First-principles data

When a Si₃N₄/Si(001) stack (int. 2) is calculated with r2SCAN (remark: one small model of the interface; the same calculation in HSE06 missed its lab check), the valence band offset (VBM of Si less that of amorphous Si3N4) is 1.09 eV and the conduction band offset (CBM of amorphous Si3N4 less that of Si) is 1.70 eV.

When the gas-phase dissociative ionization e⁻ + SnMe3(NHtBu) → SnMe2(NHtBu)⁺ + CH3 + 2 e⁻ is calculated with r²SCAN-D4//ωB97X-D3(BJ) (remark: not checked against measurements), the thermochemical threshold energy at 0 K is 8.55 eV.

When the surface reaction CH₃CCHC(CH₃)O(ads) + O(ads) → CH₃CCHC(CH₂)O(ads) + OH(ads) on Mo(110) is calculated with harmonic transition-state theory on RPBE//rev-vdW-DF2, the log10 of the forward rate constant in s⁻¹ (200 °C, per site at unit coverages) is -2.8, the log10 of the forward rate constant in s⁻¹ (300 °C, per site at unit coverages) is -0.1, the log10 of the forward rate constant in s⁻¹ (400 °C, per site at unit coverages) is 1.8 and the log10 of the backward rate constant in s⁻¹ (300 °C, per site at unit coverages) is 6.7.

When the reaction Ru(dmbd)(CO)3 → Ru(CO)3* + dmbd* (Ru(dmbd)(CO)3 = tricarbonyl(2,3-dimethylbutadiene)ruthenium) on clean cobalt (0001) surface (surface cell area 0.84 nm²) is calculated with r²SCAN+rVV10 (remark: not checked against measurements), the reaction energy (from the separated reactants to the adsorbed products) is -3.05 eV.

We ran r2SCAN on Sr-substituted m-phase ZrO₂ (P21/c) with a Sr cation fraction of 3.12% and a compensating O-vacancy fraction of 1.56% (coherent with the (111) plane of the polar phase at +2% biaxial strain, in its own most stable orientation, one SQS supercell (Zr₃₁SrO₆₃)) (remark: not checked against measurements) and found that its mean static permittivity (at fixed strain) is 21.7, its static permittivity normal to the film (at fixed strain, with its long axis at about 55° to the film's normal, its twofold axis at about 55° to the film's normal and the normal within its obtuse angle) is 22.8, its mean optical permittivity is 4.94, its lowest principal static permittivity (at fixed strain) is 18.3, its middle principal static permittivity (at fixed strain) is 23.1 and its highest principal static permittivity (at fixed strain) is 23.6.

We ran one-shot HSE06 on r²SCAN+rVV10 orbitals and geometries on a free-standing (101) film of 6 cation layers cut from tetragonal (P42/nmc) ZrO2 (indexed on a 3.6 × 3.6 × 5.2 Å cell, bare, doped with 1 Si for Zr per 45 Å² cell, dopants in the outermost cation layer) (remark: the same calculation in r2SCAN+rVV10 missed its lab check) and found that its segregation energy from the film's middle (negative if favorable) is -0.214 eV per Si.

We ran rev-vdW-DF2//r²SCAN+rVV10 on the removal of one surface atom as RuCl(g) on RuO₂(110), initially unterminated, after 0.9 O/nm² were exchanged for 2 Cl each (1.18 nm² supercell) (remark: not checked against measurements; an upper bound; its electronic state is in doubt; r2SCAN+rVV10's magnetism here may be an artefact) and found that its removal energy (at the easiest site found, with any ligands taken from the surface) is 7.57 eV.

When the Ni–La pair (neutral atoms, isolated) (zero of energy at infinitely separated atoms, lowest electronic state obtained) is calculated with scalar-relativistic LDA (remark: not checked against measurements), the interaction energy (0.3 Å apart) is 9433.0 eV, the interaction energy (0.35 Å apart) is 6326.8 eV, the interaction energy (0.4 Å apart) is 4419.3 eV, the interaction energy (0.45 Å apart) is 3098.6 eV, the interaction energy (0.5 Å apart) is 2206.1 eV and the interaction energy (0.6 Å apart) is 1202.0 eV.

When the electron-induced heterolytic cleavage SiCl₂ → SiCl⁺ + Cl⁻ in the gas phase is calculated with CCSD(T)//ωB97X-D3(BJ) (remark: not checked against measurements), the thermochemical threshold energy at 0 K is 8.19 eV.

We ran r2SCAN on Co_Ga in GaAs and found that its unpaired electrons (charge 0) is 2, its unpaired electrons (charge -1) is 3, its local moment on the Co atom (charge 0, in its PAW sphere) is 1.98 μB and its local moment on the Co atom (charge -1, in its PAW sphere) is 2.20 μB.

We ran r²SCAN+rVV10 on o-HfO₂ (Pca2₁, polar) (biaxial strain +1% in the (011) film plane, domain-wall-free switching through Pbcm with oxygen anions penetrating the cation planes) (remark: not checked against measurements) and found that its switching barrier is 168.5 meV per formula unit, its spontaneous polarization (half the charge switched along c) is 69.4 μC/cm² and its spontaneous polarization (normal to the film) is 48.5 μC/cm².

When an O atom (bonded to 1 In, 2 Ga and 1 Zn; 2.79 Å from the defect) at interstitial H (charge -1; as a hydroxyl; nearest metals Ga at 2.4 Å, In at 2.5 Å, Zn at 2.6 Å, In at 2.7 Å and Zn at 2.7 Å) in a-InGaZnO₄ model prepared by cooling at 270 K/ps is calculated with LAK on r²SCAN geometries (remark: such values missed their lab check; a learned potential made the glass; it may ionize in a larger cell; metals trap two of the electrons, and in HSE06 such forms are almost never as stable as charge +1; includes a lasting rearrangement of the glass), the quadrupole coupling C_Q of ¹⁷O is 2.32 MHz.

When NaPb3 (Pm-3m) (r2SCAN structure) is calculated with HSE06 + Boltzmann transport with a constant mean free path (remark: the same calculation in r2SCAN missed its lab check), the ordinary weak-field Hall coefficient at 295 K (negative if electron-like) is -0.936 ×10⁻¹⁰ m³/C.

When As on Si's site next to a vacancy of Si in diamond cubic Si (Fd-3m) (net spin 1 μB at charge 0 and 0 μB at charge -1) is calculated with HISS (remark: the spin is unsure; this method missed its lab check), the transition level above valence band (0/-1) is 1.16 eV and the transition level below conduction band (0/-1) is 0.26 eV.

We ran harmonic transition-state theory on rev-vdW-DF2 on the splitting of adsorbed BHN(C(CH₃)(NCH₃))(CH₃) into surface-bound BH and N,N'-dimethylacetamidinate fragments on the (101̄5) face of ruthenium (Me-amd: N,N'-dimethylacetamidinate) (remark: this method missed its lab check on barriers; the barrier may be far too high, as the path may not begin at the reactant's lowest pose) and found that its log10 of the backward rate constant in s⁻¹ (300 °C, per site at unit coverages) is 5.0.

When the Zr–Te pair (neutral atoms, isolated) (lowest-energy electronic solution found, head-on encounter, energy as ECM) is calculated with scalar-relativistic CCSD(T) (remark: not checked against measurements), the distance of closest approach (at 1000 eV) is 0.704 Å and the distance of closest approach (at 3000 eV) is 0.4999 Å.

When the Si_2O≡Si• center near the interface in model 2 of HfO₂/SiO₂ on Si(001) (0.5 Å into the Si from interface 4, the lower (001) face of Si against SiO2, total charge 0, reaction: Si• + H2 → Si-H + H) is calculated with r²SCAN+rVV10 (remark: one path at one site in one model; the released atom ends up bonded, not free; the same calculation in HSE06 missed its lab check), the energy of the initial state relative to the neutral dangling bond alone and H2 in the gas is -0.11 eV, the energy of the transition state relative to the neutral dangling bond alone and H2 in the gas is 0.77 eV, the energy of the final state relative to the neutral dangling bond alone and H2 in the gas is -0.33 eV and the reaction energy from separated reactants to separated products is 0.99 eV.

We ran optB88-vdW//rev-vdW-DF2 on N adatom overlayer on Rh(211) (supercell area of 1.07 nm²) and found that its mean formation energy per adsorbate (0.9 per nm², against N2(g)) is -0.58 eV, its mean formation energy per adsorbate (3.7 per nm², against N2(g)) is -0.37 eV, its mean formation energy per adsorbate (5.6 per nm², against N2(g)) is -0.22 eV and its mean formation energy per adsorbate (7.5 per nm², against N2(g)) is -0.08 eV.

When the CH₃C(CH₂)NC(CH₃)N adsorbate on Cu(111) is calculated with rev-vdW-DF2, the net Bader charge on the adsorbate is -0.84 e, the work function change on adsorption (one adsorbate per 0.9 nm²) is -0.83 eV and the highest harmonic wavenumber of the adsorbate is 3141 cm-1.

We ran RPBE on interstitial N at the metastable form of the coincidence interface of Al-terminated θ-CuAl2(001) with Ta-terminated WC-type TaN(0001) (one solute atom per 1.08 nm², matched at 3:15 surface cells, rotated by 15°, TaN strained by 0.1% and -3.7%) (remark: the same calculation in r2SCAN missed its lab check; an idealized interface, with no sites tried inside the TaN; the clean interface may be only metastable; the conductor would break within itself first; the fracture surfaces are metastable) and found that its Rice-Wang change in the work of separation per solute atom (negative if embrittling) (solute on the CuAl2 fracture surface) is 0.34 eV.

When the gas-phase ion-pair formation e⁻ + Et2S2 → CH3CH2SSCH2CH2⁺ (rearranged) + H⁻ + e⁻ (parent molecule: diethyl disulfide) is calculated with CCSD(T)//ωB97X-D3(BJ) (remark: not checked against measurements), the thermochemical threshold energy at 0 K is 9.78 eV.

We ran detailed balance with unit sticking on RPBE//rev-vdW-DF2 on atomic iodine adsorbed on Si-terminated NbSi₂(101̄2) (remark: the same calculation in rev-vdW-DF2 missed its lab check on binding energies) and found that its log10 of the desorption rate constant in s⁻¹ (200 °C) is -9.5, its log10 of the desorption rate constant in s⁻¹ (300 °C) is -5.4 and its log10 of the desorption rate constant in s⁻¹ (400 °C) is -2.5.

When the third transition state for In–Sb bond cleavage in In(OH)₂(H₂O)-SbH₂ (InSb cluster model) by HCl in water (3 further explicit waters, etchant at 1 mol/L, its parts already together, a path on which the metal first binds the new group; at this point: In-Sb breaks) is calculated with B3LYP-D4/C-PCM (remark: the vibrations don't confirm a saddle), the In-Sb distance (bond to the leaving group) is 3.422 Å and the magnitude of the imaginary frequency is 28 cm-1.

When the Si–Tl pair (neutral atoms, isolated) (lab energies for Si on stationary Tl, classical scattering off the repulsive wall of the lowest electronic state found) is calculated with scalar-relativistic r²SCAN (remark: not checked against measurements), the nuclear stopping cross section (at 114 eV) is 101 eV Å², the nuclear stopping cross section (at 341 eV) is 188 eV Å², the nuclear stopping cross section (at 1137 eV) is 331 eV Å² and the nuclear stopping cross section (at 3412 eV) is 499 eV Å².